Simulation summary

crystal  space group  system  method  remark  charge transition level ε(0/-1) at the dislocation core, relative to the bulk VBM [eV]  charge transition level ε(-1/-2) at the dislocation core, relative to the bulk VBM [eV]
C  Fd3̄m  substitutional Si on the C site at the 30° Shockley partial dislocation, Burgers vector 1/6⟨112⟩, line along ⟨110⟩, glide plane (111), core structure: glide set, with its core atoms paired along the line, one defect per 10.1 Å of line  r2SCAN meta-GGA  not checked against measurements  3.18  3.44